{"formula": "NaAgPdSe2", "sg": "Cmc21", "xc": "DFT-r2SCAN", "calculated bandgap energy [eV]": 0.1}